Computed values

Calculations on a ScRh3(100) (Pm-3m)/SrTe(100) (Fm-3m) junction with r2SCAN+rVV10 yield a shortest film–substrate distance of 2.67 angstrom and an interface dipole (ID) of 1.86 eV.